HSE predicts that tin on the indium site in ordered In0.5Al0.5P (P-4m2) (using elemental reference phases for the atomic chemical potentials) (remark: a lower state may be missing; not checked against measurements) has a formation energy (E_F = E_g/2) of 0.72 eV, a most stable charge state with the Fermi level at midgap of 1 e, an E_f(q = +1, E_F = E_VBM) of -0.41 eV, an E_f(q = 0, E_F = E_VBM) of 1.70 eV and an E_f(q = -1, E_F = E_VBM) of 3.87 eV.

r2SCAN with HSE06 band edges gives cerium on the aluminum site in ordered Ga0.125Al0.875N (Cm) (ordered alloy, 4-fold N-coordinated 4b site, mean host bond length 1.89 Å, pure-element chemical potentials) (remark: not converged with the cell's size; not checked against measurements) a formation energy (E_F = E_g/2) of 2.72 eV and a most stable charge state with the Fermi level at midgap of 1 e.

r2SCAN with HSE06 band edges predicts that Au on Bi's site in Aurivillius-phase SrBi2Ta2O9 (Cmc21) (with the pure elements as reservoirs) (remark: not checked against measurements) has a formation energy (E_F = E_g/2) of 3.88 eV and a most stable charge state with the Fermi level at midgap of 0.00 e.

r2SCAN+rVV10 with HSE06 band edges predicts that an oxygen interstitial in ordered Ga0.5Al0.5Sb (P-4m2) (ordered alloy, elemental reference states for all atomic chemical potentials) (remark: a lower state may be missing; not checked against measurements) has a formation energy (E_F = E_g/2) of -2.06 eV and a most stable charge state with the Fermi level at midgap of 0.00 e.

rev-vdW-DF2 with HSE06 band edges predicts that Bi on Sb's site in Al4Sb3As (P-43m) (an ordered alloy, with the pure elements as reservoirs) (remark: not checked against measurements) has a formation energy (E_F = E_g/2) of 0.56 eV and a most stable charge state with the Fermi level at midgap of 0.00 e.

rev-vdW-DF2 with HSE06 band edges predicts that Sc on Al's site in InAl3P4 (P-43m) (an ordered alloy, with the pure elements as reservoirs) (remark: not checked against measurements) has a formation energy (E_F = E_g/2) of -0.23 eV and a most stable charge state with the Fermi level at midgap of 0.00 e.

r2SCAN with HSE06 band edges gives a nitrogen interstitial in ordered ZnSe0.25S0.75 (P-43m) (ordered alloy, elemental reference states for all atomic chemical potentials) (remark: a lower state may be missing; not checked against measurements) a formation energy (E_F = E_g/2) of 3.38 eV and a most stable charge state with the Fermi level at midgap of 0.00 e.

rev-vdW-DF2 with HSE06 band edges gives Cd on Y's site in YAG (Y3Al5O12) (Ia-3d) (with the pure elements as reservoirs) (remark: not checked against measurements) a formation energy (E_F = E_g/2) of 6.88 eV and a most stable charge state with the Fermi level at midgap of -1 e.

r2SCAN with HSE06 band edges predicts that rhodium on the magnesium site in magnesium aluminate spinel (using elemental reference phases for the atomic chemical potentials) (remark: not checked against measurements) has a formation energy (E_F = E_g/2) of 6.93 eV and a most stable charge state with the Fermi level at midgap of 0.00 e.

HSE predicts that a cobalt interstitial in ferroelectric lithium tantalate (using elemental reference phases for the atomic chemical potentials) (remark: a lower state may be missing; a hybrid suits this metal reservoir poorly; not checked against measurements) has a formation energy (E_F = E_g/2) of -0.62 eV, a most stable charge state with the Fermi level at midgap of 2 e, an E_f(q = +4, E_F = E_VBM) of -9.38 eV, an E_f(q = +3, E_F = E_VBM) of -8.40 eV, an E_f(q = +2, E_F = E_VBM) of -6.05 eV and an E_f(q = +1, E_F = E_VBM) of -2.16 eV.

r2SCAN+rVV10 with HSE06 band edges gives iodine on the tellurium site in BiSbTe3 (P2/m) (ordered alloy, 2n site with mixed 1 Sb / 2 Bi coordination, mean distance 3.04 Å, atoms exchanged with the pure elemental phases) (remark: an unsure finite-size correction; not checked against measurements) a formation energy (E_F = E_g/2) of -0.05 eV and a most stable charge state with the Fermi level at midgap of 1 e.

HSE predicts that silicon on the cadmium site in ordered Mg0.75Cd0.25Te (P-43m) (ordered alloy, elemental reference states for all atomic chemical potentials) (remark: not checked against measurements) has a formation energy (E_F = E_g/2) of 2.67 eV, a most stable charge state with the Fermi level at midgap of 1 e, an E_f(q = +2, E_F = E_VBM) of 0.10 eV, an E_f(q = +1, E_F = E_VBM) of 1.29 eV, an E_f(q = 0, E_F = E_VBM) of 2.73 eV and an E_f(q = -1, E_F = E_VBM) of 5.47 eV.

r2SCAN+rVV10 with HSE06 band edges gives Er on As's site in monoclinic As2Se3 (P21/c) (on the 4e site with 3 Se neighbours at a mean 2.42 Å, with the pure elements as reservoirs) (remark: a lower state may be missing; not converged with the cell's size; the guest's 4f shell is frozen; not checked against measurements) a formation energy (E_F = E_g/2) of -3.76 eV and a most stable charge state with the Fermi level at midgap of 0.00 e.

HSE gives cadmium on the aluminum site in YAl3N4 (Cm) (ordered alloy, Wyckoff position 2a, coordinated by 4 N at an average distance of 1.96 Å, chemical potentials referenced to the elemental phases) (remark: not checked against measurements) a formation energy (E_F = E_g/2) of 3.44 eV, a most stable charge state with the Fermi level at midgap of -1 e, an E_f(q = 0, E_F = E_VBM) of 4.66 eV and an E_f(q = -1, E_F = E_VBM) of 5.30 eV.

HSE predicts that nitrogen on the selenium site in ordered Mg0.25Zn0.75Se (P-43m) (ordered alloy, elemental reference states for all atomic chemical potentials) (remark: a lower state may be missing; not checked against measurements) has a formation energy (E_F = E_g/2) of 2.71 eV, a most stable charge state with the Fermi level at midgap of -1 e, an E_f(q = +1, E_F = E_VBM) of 3.71 eV, an E_f(q = 0, E_F = E_VBM) of 3.86 eV and an E_f(q = -1, E_F = E_VBM) of 4.03 eV.

HSE predicts that a ruthenium interstitial in ordered Ga0.875Al0.125As (F-43m) (ordered alloy, elemental reference states for all atomic chemical potentials) (remark: a lower state may be missing; a hybrid suits this metal reservoir poorly; not checked against measurements) has a formation energy (E_F = E_g/2) of 2.29 eV, a most stable charge state with the Fermi level at midgap of 0.00 e, an E_f(q = +2, E_F = E_VBM) of 1.43 eV, an E_f(q = +1, E_F = E_VBM) of 1.65 eV and an E_f(q = 0, E_F = E_VBM) of 2.29 eV.